Fe2Ir3Zn (P4/mmm), (1 0 1) surface plane, 5.2 Å slab by PBEsol+SOC => work function Φ 4.83 eV
Cs2TlVF6, slab cut parallel to the (110) plane, ~13 Å thick, outermost F replaced by H by DFT-PBEsol => work function Φ 2.97 eV
HfTa2Al2 (P4/mbm), (1 0 0) surface plane, 10.7 Å slab by DFT-r2SCAN => work function Φ 4.12 eV
Zr2PtSi2 (P4/mbm), (1 0 0) surface plane, 9.5 Å slab by HISS+SOC => work function Φ 3.50 eV
TaNb4Mo5 (P4/mmm), (110) surface, 6.8 Å film by DFT-r2SCAN => work function Φ 4.63 eV
Ti4Rh5Al (P4/mmm), (1 0 1) surface plane, 5.7 Å slab by DFT-HSE06 => work function Φ 4.02 eV
Zr4PtSi (P4/mcc), (1 0 1) surface plane, 6.2 Å slab by DFT-r2SCAN => work function Φ 3.50 eV
ordered Hf0.75Ti0.25Te2, As dopant on a Te site (next to 3 Hf) in a sheet, 1 out of 24 by DFT-HSE06 => work function Φ 5.20 eV
Cu2AlTeSe2 (Cmc21), (1 0 0) surface plane, 11.8 Å slab by DFT-HSE06 => work function Φ 5.88 eV
Ga8Sn (I4/mmm), (1 1 0) surface plane, 12.3 Å slab by DFT-PBEsol => work function Φ 4.30 eV
Ta4GeSi (P4/mcc), (101) surface, 7.9 Å film by DFT-PBEsol => work function Φ 4.14 eV
Y3Co2Sn3 (C2/m), (010) surface, 6.5 Å film by HSE12s => work function Φ 4.18 eV
Rh2Sb (Pnma), (1 0 0) surface plane, 11.4 Å slab by DFT-PBEsol => work function Φ 4.45 eV
PtAg3 (C2/m), (0 1 0) surface plane, 4.2 Å slab by DFT-r2SCAN => work function Φ 4.34 eV
La2ScZn (P4mm), (1 1 0) surface plane, 10.0 Å slab by DFT (LDA) => work function Φ 3.18 eV
Ta2Se (P4/nmm), two-dimensional (2D) nanosheet, 3-layer-thick film by r²SCAN+D3(BJ) => work function Φ 3.66 eV
CaCuSn (P4/nmm), (1 0 0) surface plane, 8.9 Å slab by DFT-HSE06 => work function Φ 3.77 eV
LiFePb2O6 (C2/c), (0 0 1) surface plane, 8.5 Å slab by DFT-PBEsol (remark: not the ground state) => work function Φ 5.35 eV
CeGaO3 (Pnma), (100) surface, 8.2 Å film by DFT-PBEsol => work function Φ 3.26 eV
Mg2YAu2 (I4/mmm), (1 0 0) surface plane, 6.1 Å slab by r²SCAN+SOC => work function Φ 3.63 eV
MgZr2Mo (P4/mmm), (1 1 0) surface plane, 4.8 Å slab by HSE12s => work function Φ 3.79 eV
Ba2PtAl (R3m), (11-20) surface plane, 8.9 Å slab by HSEsol => work function Φ 2.57 eV
Nb2Au, slab cut parallel to the (100) plane, thickness ≈ 8 Å by AM05 => work function Φ 3.29 eV
Mg3Ga, slab cut parallel to the (111) plane, ~12 Å thick, outermost Ga replaced by Y by SCAN+rVV10 => work function Φ 2.96 eV
Sc5Ag4In (P4/mmm), (1 1 0) surface plane, 9.6 Å slab by DFT-PBEsol => work function Φ 3.74 eV
Pt7Ni2, slab cut parallel to the (11-20) plane, ~7 Å thick ({211} of the parent cubic lattice), outermost Pt replaced by Pd by DFT-PBEsol => work function Φ 5.14 eV
SrCa2Zn2 (Cmmm), (1 0 0) surface plane, 4.4 Å slab by rev-vdW-DF2 => work function Φ 2.82 eV
SrRu2Ge2 (Fddd), (0 1 0) surface plane, 7.8 Å slab by rMS-RPBEl => work function Φ 3.91 eV
CrSeI (Pmmn), two-dimensional (2D) nanosheet, 3-layer-thick film by DFT (LDA) => work function Φ 5.48 eV
Ir4Cu (I4/m), (1 0 1) surface plane, 9.6 Å slab by DFT-r2SCAN => work function Φ 4.86 eV
Ti3Pd3Ge2Si (P-62m), (10-10) surface plane, 22.6 Å slab by DFT-PBEsol => work function Φ 3.79 eV
CaAu2AgAl2 (P-3m1), (10-10) surface plane, 7.7 Å slab by TM => work function Φ 4.18 eV